Formula, Case, Theory, Remark, 0 K thermochemical threshold energy [eV]
production of OH⁻ plus ZrF2(OH) by dissociative attachment of a free electron to vapor-phase ZrF2(OH)2, -, r2SCAN-D4//ωB97X-D3(BJ), not checked against measurements, 3.75
electron-impact ion-pair formation from gas-phase IrO2Cl2 giving IrO2Cl⁺ and Cl⁻, -, ωB97M-V//ωB97X-D3(BJ), not checked against measurements, 8.25
gas-phase dissociative ionization e⁻ + Ti(SiH3)(OMe)3 → Ti(SiH3)(OMe)2 + OCH3⁺ (rearranged) + 2 e⁻, -, ωB97M-V//ωB97X-D3(BJ), not checked against measurements, 11.36
the gas-phase dissociative ionization e⁻ + BCl3(NH3) → BCl3 + NH3⁺ + 2 e⁻, -, ωB97M-V//ωB97X-D3(BJ), not checked against measurements, 11.11
H-loss channel forming AsH2⁻ in DEA to gaseous AsH3, -, r2SCAN-D4//ωB97X-D3(BJ), not checked against measurements, 1.89
electron-impact fragmentation of GaH3(CO) gas into the anion GaH3⁻ and the cation CO⁺, -, ωB97M-V//ωB97X-D3(BJ), not checked against measurements, 14.24
gas-phase reaction e + TiH3Cl → TiH3⁺ + Cl + 2e with rearrangement of the fragment ion, -, r2SCAN-D4//ωB97X-D3(BJ), not checked against measurements, 11.89
gas-phase dissociative ionization e⁻ + Mo(MeCp)(CO)2(NO) → Mo(MeCp)(CO)2 + NO⁺ + 2 e⁻, -, r2SCAN-D4//ωB97X-D3(BJ), not checked against measurements, 13.37
gas-phase dissociative ionization e⁻ + Si(OH)3(OEt) → Si(OH)2(OEt)⁺ + OH + 2 e⁻, -, PBE0-D3(BJ)//ωB97X-D3(BJ), not checked against measurements, 12.08
gas-phase DEA reaction e⁻ + MgO → Mg + O⁻, -, r2SCAN-D4//ωB97X-D3(BJ), not checked against measurements, 1.12
the gas-phase dissociative electron attachment e⁻ + GaMe(NMe2)2 → Ga(NMe2)2⁻ + CH3, -, r2SCAN-D4//ωB97X-D3(BJ), not checked against measurements, 1.42
gas-phase ion-pair formation e⁻ + InCl2(OEt) → InCl(OEt)⁺ + Cl⁻ + e⁻, -, PBE0-D3(BJ)//ωB97X-D3(BJ), not checked against measurements, 7.67
non-resonant production of the fragment ion pair Si⁺ + NH2⁻ by electron impact on gaseous Si(NH2), -, ωB97M-V//ωB97X-D3(BJ), not checked against measurements, 11.66
electron-impact ion-pair formation from gas-phase GeClI2 giving GeI2⁺ and Cl⁻, -, PBE0-D3(BJ)//ωB97X-D3(BJ), not checked against measurements, 7.64
gas-phase dissociative ionization e⁻ + ReO2(OMe) → ReO2⁺ + OCH3 + 2 e⁻, -, PBE0-D3(BJ)//ωB97X-D3(BJ), not checked against measurements; a ground state's spin is unsure, 13.92
gas-phase dissociative electron attachment e⁻ + MoCl5(SMe2) → MoCl5⁻ + Me2S, -, ωB97M-V//ωB97X-D3(BJ), not checked against measurements; far from the other functionals, -3.56
gas-phase ion-pair formation e⁻ + InMe(NMe2)2 → In(NMe2)2⁺ + CH3⁻ + e⁻, -, PBE0-D3(BJ)//ωB97X-D3(BJ), not checked against measurements; a ground state's spin is unsure, 9.01
reaction Hf(SH)4(g) + e⁻ → Hf(SH)3⁺(g) + SH(g) + 2e⁻, -, PBE0-D3(BJ)//ωB97X-D3(BJ), not checked against measurements, 11.03
reaction SeO(OH)2(g) + e⁻ → SeO(OH)⁺(g) + OH(g) + 2e⁻, -, PBE0-D3(BJ)//ωB97X-D3(BJ), not checked against measurements, 11.89
reaction MoHCl4(g) + e⁻ → MoCl4(g) + H⁻(g), -, CCSD(T)//ωB97X-D3(BJ), not checked against measurements, 0.62
gas-phase dissociative ionization e⁻ + TeMeBr → TeBr⁺ + CH3 + 2 e⁻, -, PBE0-D3(BJ)//ωB97X-D3(BJ), not checked against measurements, 10.82
the gas-phase dissociative electron attachment e⁻ + SiF3(dmae) → SiF3⁻ + dmae, dmae: 2-dimethylaminoethoxo, PBE0-D3(BJ)//ωB97X-D3(BJ), not checked against measurements, 2.94
H-loss channel forming Fe(CO)3⁻ in DEA to gaseous FeH(CO)3, -, PBE0-D3(BJ)//ωB97X-D3(BJ), not checked against measurements; a ground state's spin is unsure, 0.93
the gas-phase dissociative ionization e⁻ + AlBr3(C2H4) → AlBr3⁺ + C2H4 + 2 e⁻, -, CCSD(T)//ωB97X-D3(BJ), not checked against measurements, 11.02
gas-phase dissociative electron attachment e⁻ + SeMe(NCO) → SeMe + NCO⁻, -, ωB97M-V//ωB97X-D3(BJ), not checked against measurements, -0.93
gas-phase dissociative electron attachment e⁻ + BCl(NEtMe) → BCl⁻ + NEtMe, -, CCSD(T)//ωB97X-D3(BJ), not checked against measurements, 3.67
production of OH⁻ plus SbO(OH) by dissociative attachment of a free electron to vapor-phase SbO(OH)2, -, B2GP-PLYP-D3(BJ)//ωB97X-D3(BJ), not checked against measurements, -0.06
gas-phase formation of a rearranged NC4H8⁺ ion via e⁻ + AlCl2(NC4H8) → AlCl2 + NC4H8⁺ + 2e⁻, ligand: pyrrolidino, ωB97M-V//ωB97X-D3(BJ), not checked against measurements, 9.20
gas-phase dissociative electron attachment e⁻ + AlMe2(GeH3) → AlMe(GeH3)⁻ + CH3, -, B2GP-PLYP-D3(BJ)//ωB97X-D3(BJ), not checked against measurements, 1.99
the gas-phase dissociative ionization e⁻ + MoCp(allyl)(CO) → MoCp(CO)⁺ + allyl + 2 e⁻, -, PBE0-D3(BJ)//ωB97X-D3(BJ), not checked against measurements; a ground state's spin is unsure, 9.72
the gas-phase dissociative ionization e⁻ + SnFI3 → SnFI2⁺ + I + 2 e⁻, -, B2GP-PLYP-D3(BJ)//ωB97X-D3(BJ), not checked against measurements, 10.50
gas-phase ion-pair formation e⁻ + GeH3(vinyl) → GeH3⁻ + C2H3⁺ + e⁻, -, CCSD(T)//ωB97X-D3(BJ), not checked against measurements, 10.67